Simulation summary

Compound, Space group, Functional, Orbital-resolved DOS at EF for Y 4d (eV⁻¹ per Y atom), Orbital-resolved DOS at EF for Rh 4d (eV⁻¹ per Rh atom), Orbital-resolved DOS at EF for Sn 5s (eV⁻¹ per Sn atom), Orbital-resolved DOS at EF for Sn 5p (eV⁻¹ per Sn atom), Orbital-resolved DOS at EF for B 2p (eV⁻¹ per B atom)
Y2Rh5SnB2, P4/mbm, DFT (r2SCAN), 0.15, 0.21, 0.036, 0.11, 0.12